Computed values

ReHf in Pm3̄m, no. 221, same cell size and shape as TiRe by HSE → calculated electronic band gap 0.00 eV
WNb₃CN₂ in Imm2, no. 44 by HSE → calculated electronic band gap 0.00 eV
B3 MgSe, +3% equibiaxial strain in (001) by LDA → calculated electronic band gap 2.36 eV [expt.: unstrained MgSe (zinc blende, F-43m): band gap 4.05 eV (300 K)]
D019 WCo3 in P63/mmc, -1% uniaxial strain along [0001] by HSE → calculated electronic band gap 0.00 eV